| Formula | Space group | System | Method | Remark | Result |
|---|---|---|---|---|---|
| amorphous oxide of Ga and Zn in the atomic ratio 2:1 | - | Ga atom (bonded to 5 O; to 4 O without the defect; 3.39 Å from the defect) at an O vacancy (charge +2; the missing O was bonded to 2 Ga and 1 Zn; nearest metals Ga at 2.3 Å, Ga at 2.5 Å, Ga at 2.6 Å, Zn at 3.1 Å and Ga at 3.4 Å) | r2SCAN meta-GGA | such values missed their lab check; a learned potential made the glass | quadrupole coupling C_Q of ⁷¹Ga -20.6 MHz; field-gradient asymmetry η 0.32 |
| hexagonal niobium disilicide (NbSi2) | P6222 | platinum-for-niobium substitution | r2SCAN meta-GGA | - | Bader charge of Pt -1.07 e; magnetic moment of Pt 0 μB; relaxation volume -2.4 Å³; shortest Pt-Si distance 2.62 Å; shortest Pt-Nb distance 3.24 Å |